Simulation summary

## HfSnS₂Te₂ (Cm), Se_Te (site 3 of 3), 1-in-12 replacement
DFT-r2SCAN results
energy of substitution: -0.7 eV

## FeSi₂ (iron disilicide) (P4/mmm), Bi_Si, 1-in-16 replacement
r2SCAN+rVV10 results
energy of substitution: 3.4 eV

## CaZn (R3̄m), Li_Zn, 1-in-14 replacement
r2SCAN+rVV10 results
remark: doubtful: it includes the strain energy of another functional's geometry
energy of substitution: 0.8 eV

## AgAl₇ (Fm3̄m), Li_Ag, 1-in-4 replacement
DFT-PBEsol results
energy of substitution: -0.2 eV

## WSi₄C₅ (P3m1), Ge_Si (site 2 of 4), 1-in-16 replacement
DFT-HSE06 results
remark: doubtful: it includes the strain energy of another functional's geometry
energy of substitution: 1.4 eV

## Sc3HfC2Sb2 (P3m1), Zr substituting for Sc (site 2 of 3), 1 in 12
DFT-r2SCAN results
energy of substitution: 0.0 eV

## ScAuZnIn (F4̄3m), Ga_Zn, 1-in-8 replacement
r2SCAN+SOC results
remark: doubtful: it includes the strain energy of another functional's geometry
energy of substitution: 0.2 eV

## PbO₂ (lead(IV) oxide) (Pnma), Ru_Pb, 1-in-8 replacement
DFT-HSE06 results
energy of substitution: -0.7 eV

## Zr₆CN (P3̄1c), P_N, 1-in-4 replacement
DFT-HSE06 results
energy of substitution: 1.3 eV

## MgCdZn2Se4 (Cm), As substituting for Se (next to 1 Cd, 1 Mg and 2 Zn), 1 in 16
r2SCAN+rVV10 results
remark: doubtful: it includes the strain energy of another functional's geometry
energy of substitution: 2.5 eV

## AlB2-type manganese diboride, Co_Mn, 1-in-8 replacement
DFT-PBEsol results
energy of substitution: 1.2 eV

## GeSi₃C (R3m), Co_Si (site 3 of 6), 1-in-18 replacement
DFT-PBEsol results
remark: doubtful: it relaxed to a cell whose proportions differ from the given one's by over 8%
energy of substitution: -0.7 eV

## SiO2 (C2/m), Pd substituting for Si (site 1 of 2), 1 in 12
DFT (LDA) results
remark: doubtful: it includes the strain energy of another functional's geometry
energy of substitution: 11.8 eV

## chalcopyrite cadmium tin arsenide, Te_As, 1-in-20 replacement
DFT-HSE06 results
remark: doubtful: it includes the strain energy of another functional's geometry
energy of substitution: 0.3 eV

## AlSnO₃ (P3̄1m), Zn_Al, 1-in-6 replacement
r2SCAN+D3(BJ) results
energy of substitution: 6.7 eV

## Ba₃FeN₃ (P6₃/m), P_N, 1-in-12 replacement
DFT-HSE06 results
remark: doubtful: it includes the strain energy of another functional's geometry
energy of substitution: -0.2 eV

## Sr₂SnO₄ (strontium orthostannate) (Cmce), Hf_Sn, 1-in-4 replacement
DFT-PBEsol results
energy of substitution: -5.4 eV

## Zr4GaC2P (P-6m2), Zn substituting for Ga, 1 in 4
BEEF-vdW results
energy of substitution: 1.0 eV

## CaAg₂In₅ (Immm), Li_Ag, 1-in-6 replacement
DFT-r2SCAN results
energy of substitution: -0.3 eV

## Hg3As2Cl2 (P-1), Br substituting for Cl, 1 in 10
HSE06+D3(BJ) results
energy of substitution: 0.1 eV

## Ir (I4/mmm), Nb substituting for Ir, 1 in 36
DFT-r2SCAN results
energy of substitution: -2.2 eV

## CuIn₂AsSe₂ (I4̄m2), Br_Se, 1-in-10 replacement
DFT-r2SCAN results
energy of substitution: 0.7 eV

## Ga₂SiTe (I4̄2d), P_Si, 1-in-8 replacement
DFT-r2SCAN results
energy of substitution: 0.0 eV

## LaPd₄Ga (Cmmm), Zn_Ga, 1-in-6 replacement
DFT-r2SCAN results
energy of substitution: 0.5 eV

## MnZnTi₂O₆ (R3), In_Zn, 1-in-4 replacement
DFT-PBEsol results
energy of substitution: 1.1 eV

## chalcopyrite zinc tin phosphide, Ru_Zn, 1-in-8 replacement
DFT-r2SCAN results
remark: doubtful
energy of substitution: 1.4 eV

## MgB4 (Pnma), Au substituting for B (6-fold site), 1 in 32
DFT-HSE06 results
energy of substitution: 4.4 eV

## KNaMg₂Bi₂ (P4mm), As_Bi (site 1 of 2), 1-in-8 replacement
DFT-r2SCAN results
energy of substitution: -0.5 eV

## VRuGa (I4mm), Mn_V, 1-in-9 replacement
DFT-r2SCAN results
energy of substitution: 0.4 eV

## NiBiF₅ (C2/c), O_F (site 1 of 3), 1-in-20 replacement
DFT-PBEsol results
remark: not the ground state
energy of substitution: 1.9 eV

## ferroelectric lithium tantalate, Fe_Li, 1-in-8 replacement
DFT-r2SCAN results
remark: doubtful: the run may have ended in a false, metastable or unconverged electronic or spin state
energy of substitution: 4.0 eV

## Zr₃VN₄ (R3̄m), Bi_V, 1-in-4 replacement
DFT-PBEsol results
energy of substitution: 6.4 eV